Calculated properties

## Sr₂MgRh₄Bi₃ (P4̄m2)
DFT-r2SCAN results
width of hyperbolic range: 0.00 eV
mean interband ε2 from 800 to 2500 nm: 30

## Mg₂Rh₂As (P4/mbm)
DFT-r2SCAN results
absorption of a small sphere in water (400 to 700 nm): 19 μm²/μm³
absorption of a small sphere in water (700 to 1350 nm): 7.5 μm²/μm³